First-principles data

## ordered BaTi0.5Zr0.5O3 in P4/mmm
GGA-PBE results
mass density: 6.009 g/cm^3
mean distance to the closest neighbouring atom: 2.203 angstrom
a: 5.823 angstrom
c-axis lattice parameter: 4.154 angstrom
average of the 12 shortest interatomic distances from the Ba site: 2.921 angstrom